RPBE at r2SCAN's lattice predicts that C on O's site next to N on O's site in β-Ga2O3 (space group C2/m) (charge -1, at a 3-fold site of O, C1 but nearly Cs symmetry, local vibrational mode: the 2nd highest of 2, shared by the defect's C and N) (remark: its lab check passed, but had no case like this; may lie within the host's longitudinal optical band) has a ν<sub>harm</sub> of 840 cm⁻¹.
ωB97M-V/C-PCM//B3LYP-D4 predicts that Si–Si bond cleavage by water in the Si cluster model Si(SiH<sub>3</sub>)<sub>2</sub>(OH)-SiH<sub>3</sub> in the aqueous phase (1 further explicit water, in pure water, direct path with no adduct) (remark: this method missed its lab check) has a Gibbs free energy barrier at 25 °C (largest rise from the reactants or any preceding minimum) of 133.8 kJ mol⁻¹ and a log₁₀(k<sub>TST</sub>/s⁻¹) per bond (pure H₂O, 25 °C) of -10.6.
ωB97M-V/SMD//B3LYP-D4 with 12 explicit outer waters and a learned potential's vibrations predicts that the aqueous conversion of [NbO(HPO4)(OH)2(H2O)]⁻ (octahedral, singlet, ligand bound by 2 phosphoryl O, protonated at phosphoryl O) to [NbO(H2PO4)(OH)3(H2O)]⁻ (octahedral, singlet, ligand bound by 1 phosphoryl O, protonated at phosphoryl O ×2) (balanced by liquid water; ligand, in any protonation state: phosphate) (remark: not checked against measurements; unsure by about 10 kJ/mol) has a standard Gibbs free energy change at 25 °C of 1.0 kJ mol⁻¹.
HSE06-D3(BJ)//r2SCAN+rVV10 predicts that the reaction N-H* + MoCl5 → N-MoCl4* + HCl at a full inhibitor layer of acetylacetone (enol) (bound by Hacac + NH2* → C5H7O2* + NH3; 3.4 per nm²), less one molecule per cell, on a-Si<sub>3</sub>N<sub>4</sub> with 4.3 NH<sub>2</sub>/nm² and 4.3 NH/nm² (1.16 nm² cell) (remark: not checked against measurements; its edge-sharing tetrahedra may be unusually reactive; one patch of a glass that a learned potential made; the slab has a lower form) has a net reaction energy with reactants and products at infinite separation of -0.70 eV.
harmonic transition-state theory on rev-vdW-DF2 gives the reaction SiIN(CH3)2* → N(CH3)2* + SiI* on Si-terminated NbSi2(10-12) (remark: this method missed its lab check on barriers) a log10 of the rate constant of the forward reaction in s⁻¹ at 200 °C of 9.4, a log10 of the rate constant of the forward reaction in s⁻¹ at 300 °C of 10.2 and a log10 of the rate constant of the forward reaction in s⁻¹ at 400 °C of 10.7.
ωB97X-D3(BJ) gives gaseous FeH(CO) (name: carbonylhydridoiron) a charge on the Fe atom from Hirshfeld population analysis (HPA) of 0.27 e, a charge on the H atom from Hirshfeld population analysis (HPA) of -0.21 e, a Hirshfeld charge on the CO ligand of -0.06 e, a Hirshfeld spin on Fe of 3.20, a Hirshfeld spin on H of -0.02 and a Hirshfeld spin population of the CO ligand of -0.18.
rev-vdW-DF2//r2SCAN+rVV10 predicts that adsorbed CH<sub>3</sub> on TMS-capped α-cristobalite SiO<sub>2</sub>(101), 2.4 O-TMS/nm² and 2.4 OH/nm² (coverage 0.61 per nm², intact) (remark: not checked against measurements; distant slab atoms move, so it may depend on the cell's size; one of several forms of this termination; at best metastable, as a reacted form is lower in r2SCAN+rVV10) has an adsorption energy (negative if bound) of -0.23 eV.
r2SCAN + T-matrix and Boltzmann transport gives N on O's site in alpha-Al2O3 (space group R-3c) (charge +5, N relaxed off the site, like an interstitial beside a vacancy, no free-carrier scattering, 1e20 defects/cm³) (remark: this method missed its lab check on dopants that give free carriers; the defect's scattering is probably a little low) an average defect scattering rate of 2 THz phonons from the force-constant difference alone of 3.4 ns⁻¹, an average defect scattering rate of 3 THz phonons from the force-constant difference alone of 18 ns⁻¹, an average defect scattering rate of 4 THz phonons from the force-constant difference alone of 81 ns⁻¹, an average defect scattering rate of 6 THz phonons from the force-constant difference alone of 370 ns⁻¹, an average defect scattering rate of 8 THz phonons from the force-constant difference alone of 350 ns⁻¹ and an average defect scattering rate of 12 THz phonons from the force-constant difference alone of 330 ns⁻¹.
GGA-PBEsol gives AlPd<sub>5</sub>I<sub>2</sub> (space group I4/mmm) (r2SCAN structure) (remark: without dispersion, so weakly bound layers or chains may lie too far apart) an a-axis ρ₀λ figure of merit in the constant-mean-free-path approximation of 29.3 ×10⁻¹⁶ Ω m², a ρ₀λ product along c (constant mean free path approximation) of 144 ×10⁻¹⁶ Ω m² and a resistivity times electron mean free path (same λ for all states, from the directional mean of the conductivity) of 39.9 ×10⁻¹⁶ Ω m².
r²SCAN predicts that Si substituting for Co at the coincidence interface of B20 CoSi(001) with bcc Ta(110) (substituting for Co 1.0 Å from the interface plane, one antisite atom per 1.15 nm², matched at 6:15 surface cells, rotated by 1°, Ta strained by 2.7% and -3.2%) (remark: not checked against measurements; an idealized interface, with no sites tried inside the Ta; the host has moments that may be an artifact; the interface was relaxed in a higher electronic state) has a solute binding energy relative to a substitutional site in bulk CoSi, negative if bound of -1.81 eV.
r²SCAN predicts that a Ga atom (with a share of the trapped electrons; neighbours O at 1.87, 1.88 and 1.92 Å; nearest metal Ga at 2.57 Å; 1.5 Å from the defect) at an O vacancy (charge 0; the missing O was bonded to 2 Ga and 2 Zn; nearest metals Ga at 1.5 Å, Ga at 1.6 Å, Zn at 2.5 Å, Zn at 3.3 Å and Zn at 3.6 Å) in a-InGaZnO<sub>4</sub> at a low density of 5.24 g/cm³ (remark: not checked against measurements; a learned potential made the glass; with the core hole its sign may differ) has an initial-state chemical shift of the Ga 1s binding energy from its mean in the defect-free film of -0.05 eV and a ΔE<sub>B</sub>(Ga 1s, initial state) with respect to the same site in the defect-free cell of -0.04 eV.
HSE06 on r2SCAN geometries gives an O atom (neighbours Ga at 1.91 Å (which has 4 O), Ga at 2.16 Å (5 O), In at 2.21 Å (5 O), In at 2.23 Å (6 O); 3.27 Å from the defect) at an O vacancy (charge +1; the missing O was bonded to 1 In, 2 Ga and 1 Zn; nearest metals In at 2.1 Å, Ga at 2.4 Å, Zn at 2.6 Å, Ga at 2.8 Å and Zn at 3.2 Å) in amorphous In-Ga-Zn oxide (In:Ga:Zn = 1:4:1) (remark: a learned potential made the glass; this form is never the stable one in HSE06) a s contribution to the local spin moment in the PAW sphere of 0.011 electrons and a l = 1 projected spin population in the atom's PAW augmentation sphere of 0.100 electrons.